| crystal | space group | case | functional | volume per atom [Å³/atom] |
|---|---|---|---|---|
| In2AlNAs2 | I-4m2 | - | r2SCAN | 22 |
| NaCuAl2O4 | R-3m | 1 + 1 superlattice | r2SCAN | 9 |
| InGa2N2As | Imm2, no. 44 | +0.75% (001) biaxial strain | LDA | 16 |
| PdAg2Ga | Fmmm | - | PET-OMat-S (machine-learned potential) | 17 |
| double perovskite Ba2ScSbO6 | - | +2.25% (001) biaxial strain | r2SCAN | 14 |
| ZrOHI | R-3m | at 2 GPa | r²SCAN+D3(BJ) | 15 |
| HfPdCuGe2 | I-4m2, no. 119 | - | LDA | 15 |
| HfZrS3Te | Cm | +0.75% biaxial strain in the (100) plane | r²SCAN+D3(BJ) | 25 |
| BaCaAs12 | Pm, no. 6 | - | r2SCAN | 25 |
| PbSnS3 | C2/m, no. 12 | - | PBEsol | 24 |
| Mg3Zn2S3Se2 | R3m, no. 160 | - | AM05 | 23 |
| Ba2CoAuN | P4/mmm, no. 123 | - | LDA | 21 |
| Sr6SeSTe4 | C2/m, no. 12 | - | MACE-MPA-0 (machine-learned potential) | 35 |
| YLuCuO2 | I4mm, no. 107 | - | MACE-MPA-0 (machine-learned potential) | 18 |
| Sn4S2SeTe | Cm, no. 8 | - | HSE06 | 28 |
| InGaSbAs | P4/nmm | - | r²SCAN+SOC | 24 |
| LaSc2Ga3 | P4/mmm | -1.6% biaxial strain in the (001) plane | PBEsol | 20 |
| SnGeO4 | Cmmm, no. 65 | - | LDA | 11 |
| Y3Ir2Cu | P4/mmm | - | r2SCAN | 20 |
| Li2CuBi | Cmcm, no. 63 | - | PET-MAD-S 1.6 (machine-learned potential) | 20 |
| Au5BiF8 | C2/m, no. 12 | - | WC | 16 |
| NbRuGe | P-6m2, no. 187 | - | WC | 15 |
| Ba2Pt2SnSbGe4 | Amm2, no. 38 | - | PBEsol | 23 |
| K2ScSbTe3S | Pm, no. 6 | - | SevenNet-0+D3(BJ) (machine-learned potential) | 31 |